Simulation summary

Crystal  System  Theory  Remark  non-dissociative adsorption energy (negative if bound) [eV]
unpassivated a-HfO2 slab without adsorbates  tricarbonyl(trimethylenemethane)ruthenium adsorbed on a full inhibitor layer of (dimethylamino)trimethylsilane (bound by SiMe3(NMe2) → SiC3H9* + C2H6N*; 0.8 per nm²), cell footprint 1.19 nm²  ωB97M-V//r2SCAN+rVV10  not checked against measurements; one patch of a glass that a learned potential made  -1.04